Computed values

Formula; Symmetry; Theory; Result
monoclinic Ba₄PdRe₂O₁₂; C2/m; DFT (r2SCAN); "mh at 5° to [100] 2.6 m₀; hole effective mass along [010] 6.9 m₀; mh* (5° from c*) 16 m₀"
clinopyroxene CaMnGe₂O₆; -; r2SCAN+U; "hole eff. mass (a direction) 2.4 m₀; hole effective mass along [010] 2.6 m₀"
trigonal Cs₃PmNb₂O₈; P3̄m1; DFT (r2SCAN); "ab-plane hole mass 6.4 m₀; hole effective mass along the c axis 4.2 m₀"
trigonal Ba₂Co₂F₁₁; P3₂; r2SCAN+U; hole effective mass along the c axis 39 m₀
monoclinic CoO₂; C2/m; r2SCAN+U; "hole effective mass along [010] 4.6 m₀; mh* (11° from c*) 5.1 m₀; mh at 11° to [100] 6.3 m₀"
trigonal Sr₃Fe₂TeO₉; P3̄c1; r2SCAN+U; "ab-plane hole mass 3.3 m₀; hole effective mass along the c axis 4.5 m₀"
Sr3NiGe2O8; P-3m1; r2SCAN+U; "ab-plane hole mass 1.6 m₀; hole effective mass along the c axis 40 m₀"
monoclinic Ba₂FeCl₆; P2₁/c; r2SCAN+U+rVV10; "hole effective mass along [010] 14 m₀; hole eff. mass (a direction) 25 m₀"
rhombohedral CsLaTe₂; R3̄m; r2SCAN+rVV10; "ab-plane hole mass 0.60 m₀; hole effective mass along the c axis 3.0 m₀"
tetragonal SnGe₂As₄; P4̄2m; r2SCAN+rVV10; "ab-plane hole mass 0.32 m₀; hole effective mass along the c axis 0.45 m₀"
C14H13N3O; P21; r2SCAN+rVV10; "hole effective mass along [010] 2.8 m₀; mh at 7° to [100] 4.5 m₀; mh* (7° from c*) 26 m₀"
triclinic MgMnV(PO₄)₂F₂; P1; r2SCAN+U; "hole effective mass along [010] 1.7 m₀; hole effective mass mh* at 8° to the [101̄] axis 13 m₀"